First-principles data

[PET-MAD-S 1.6 (machine-learned potential)] CuPAsN (C2): ΔE_mix vs. I-42d CuPN2 and I-42d CuPAs2 = 210.4 meV atom⁻¹